{"formula": "strontium dinitrate", "sg": "P21/c, monoclinic", "xc": "r²SCAN+rVV10", "net magnetic moment μ [μB/atom]": 0.00}
{"formula": "CeZnV2O8", "sg": "C2/m", "case": "(10-1) surface", "xc": "DFT-r2SCAN", "surface energy [J/m^2]": 0.37}